Simulation summary

When the gas-phase dissociative electron attachment e⁻ + SiMe2(tBu) → SiMe2 + tBu⁻ is calculated with r2SCAN-D4//ωB97X-D3(BJ) (remark: not checked against measurements), the thermodynamic threshold (T = 0 K) is 2.53 eV.

We ran PBE0-D3(BJ)//ωB97X-D3(BJ) on the gas-phase dissociative ionization e⁻ + Zr(OEt)2 → Zr(OEt) + OEt⁺ (rearranged) + 2 e⁻ (remark: not checked against measurements; a ground state's spin is unsure) and found that its thermodynamic threshold (T = 0 K) is 11.26 eV.

When the gas-phase dissociative electron attachment e⁻ + CMe4 → tBu + CH3⁻ (parent molecule: neopentane) is calculated with ωB97M-V//ωB97X-D3(BJ) (remark: not checked against measurements), the thermodynamic threshold (T = 0 K) is 3.61 eV.

When the polar dissociation of an isolated LaI2(OH) molecule to LaI2⁺ and OH⁻ by electron impact is calculated with r2SCAN-D4//ωB97X-D3(BJ) (remark: not checked against measurements), the thermodynamic threshold (T = 0 K) is 9.70 eV.

We ran B2GP-PLYP-D3(BJ)//ωB97X-D3(BJ) on the gas-phase electron–PH2Cl collision process yielding the PH2⁺ fragment ion, a neutral Cl atom and 2 free electrons (remark: not checked against measurements) and found that its thermodynamic threshold (T = 0 K) is 13.01 eV.

When the gas-phase dissociative ionization e⁻ + SiF2(SMe) → SiF(SMe) + F⁺ + 2 e⁻ is calculated with CCSD(T)//ωB97X-D3(BJ) (remark: not checked against measurements), the thermodynamic threshold (T = 0 K) is 21.93 eV.

When F⁻ production by DEA to gas-phase IrF5 with IrF4 as the neutral fragment is calculated with r2SCAN-D4//ωB97X-D3(BJ) (remark: not checked against measurements; includes a large, rough spin-orbit shift), the thermodynamic threshold (T = 0 K) is -1.10 eV.

When dissociative ionization of gaseous SiClI into SiI + Cl⁺ + 2 e⁻ by electron impact is calculated with PBE0-D3(BJ)//ωB97X-D3(BJ) (remark: not checked against measurements), the thermodynamic threshold (T = 0 K) is 17.23 eV.

When dissociative ionization of gaseous NbF5(CO) into NbF4(CO) + F⁺ + 2 e⁻ by electron impact is calculated with ωB97M-V//ωB97X-D3(BJ) (remark: not checked against measurements), the thermodynamic threshold (T = 0 K) is 22.62 eV.

We ran r2SCAN-D4//ωB97X-D3(BJ) on the gas-phase dissociative ionization e⁻ + GeMe3(OiPr) → GeMe3 + OiPr⁺ (rearranged) + 2 e⁻ (remark: not checked against measurements) and found that its thermodynamic threshold (T = 0 K) is 9.50 eV.

We ran r2SCAN-D4//ωB97X-D3(BJ) on the gas-phase dissociative electron attachment e⁻ + ZnMe(SiMe3) → Zn(SiMe3)⁻ + CH3 (remark: not checked against measurements) and found that its thermodynamic threshold (T = 0 K) is 2.03 eV.

We ran B2GP-PLYP-D3(BJ)//ωB97X-D3(BJ) on the gas-phase dissociative ionization e⁻ + GePhCl3 → GeCl3⁺ + Ph + 2 e⁻ (remark: not checked against measurements) and found that its thermodynamic threshold (T = 0 K) is 12.32 eV.